DFT results

Calculations on yttrium niobate (P-4m2, #115) with PBE yield a hole effective mass (harmonic mean over directions) of 1.428 m_0.
Calculations on Ga2S2Te (I41md, #109) (-3.6% biaxial strain in the (001) plane) with r2SCAN+rVV10 yield a hole effective mass (harmonic mean over directions) of 0.472 m_0.
Calculations on Pb2TiSnO6 (I4mm) (-0.8% biaxial strain in the (001) plane) with r2SCAN yield a hole effective mass (harmonic mean over directions) of 0.628 m_0, an E_strain of 1.538 meV per atom and a mean in-plane stress σ∥ (positive = tensile) of -2.119 GPa.
Calculations on Ti3GeO8 (Cm, #8) (+3% biaxial strain in the (100) plane) with revPBE (remark: doubtful) yield a hole effective mass (harmonic mean over directions) of 2.026 m_0.
Calculations on the strontium calcium zinc nitride SrCa3Zn2N4 (Amm2, #38) (+1.5% biaxial strain in the (001) plane) with LDA yield a hole effective mass (harmonic mean over directions) of 0.761 m_0.
With r2SCAN, we obtain for the niobium vanadium molybdenum oxide NbVMoO8 (Cm, #8) (+2% uniaxial strain along [001], other dimensions held) a hole effective mass (harmonic mean over directions) of 2.147 m_0, an E_strain of 1.738 meV per atom and a stress along the uniaxial loading direction (positive for tension) of 2.393 GPa.
Calculations on ScPb2SbO6 (Imm2, #44) (-1.6% biaxial strain in the (100) plane) with AM05 yield a hole effective mass (harmonic mean over directions) of 0.653 m_0.
Calculations on AlB3N2As2 (Pmm2, #25) with PBEsol yield a hole effective mass (harmonic mean over directions) of 0.300 m_0.
Calculations on yttrium tantalate (P-4m2, #115) with PBEsol yield a hole effective mass (harmonic mean over directions) of 1.363 m_0.
With PBE+D3(BJ), we obtain for WSSe (Cm, #8) (-1.6% biaxial strain in the (100) plane) a hole effective mass (harmonic mean over directions) of 0.843 m_0, an E_strain of 8.360 meV per atom and a mean in-plane stress σ∥ (positive = tensile) of -4.510 GPa.
With PBEsol+D3(BJ), we obtain for InGaSSe (P-6m2, #187) a hole effective mass (harmonic mean over directions) of 0.192 m_0.
Calculations on the magnesium zinc sulfide Mg5ZnS6 (C2/m, #12) (+1% uniaxial strain along [100]) with PBEsol yield a hole effective mass (harmonic mean over directions) of 0.712 m_0, an E_strain of 0.664 meV per atom and a stress along the uniaxial loading direction (positive for tension) of 1.310 GPa.
Calculations on Ca2BiTaO6 (I4/m) (at 4 GPa) with LDA yield a hole effective mass (harmonic mean over directions) of 0.459 m_0.
With PBEsol, we obtain for orthorhombic tridymite (silica) (C2221, #20) (+3% uniaxial strain along [010]) (remark: doubtful) a hole effective mass (harmonic mean over directions) of 4.508 m_0.
With GFN1-xTB (tight binding), we obtain for 24R-silicon carbide (R3m, #160) (at 8 GPa) a hole effective mass (harmonic mean over directions) of 0.897 m_0. In the lab, SiC (alpha, wurtzite, P63mc) at ambient pressure shows a hole mass of 1 m_e (300 K).
With PBEsol, we obtain for Ag2MgHgAs2S6 (P1, #1) (+0.75% uniaxial strain along [100]) a hole effective mass (harmonic mean over directions) of 0.885 m_0, an E_strain of 0.197 meV per atom and a stress along the uniaxial loading direction (positive for tension) of 0.426 GPa.